Computed values

HSE06 run on an O vacancy near the interface of amorphous HfO2 on amorphous SiO2, 0.3 Å into the amorphous HfO2 from interface 1 (remark: one site in one model; the glass itself may hold the carrier; this method missed its lab check) finished: 0/-1 CTL referenced to the VBM of amorphous HfO2 = 4.89 eV, -1/-2 CTL referenced to the VBM of amorphous HfO2 = 5.00 eV
r²SCAN run on V_O with added H near the a-HfO2/a-Al2O3 interface, in the amorphous Al2O3, 0.1 Å away from interface 1 (remark: one site in one model; a metastable level in HSE06; the passivant doesn't stay bonded at the defect; the same calculation in HSE06 missed its lab check) finished: +2/+1 CTL referenced to the VBM of amorphous HfO2 = 1.22 eV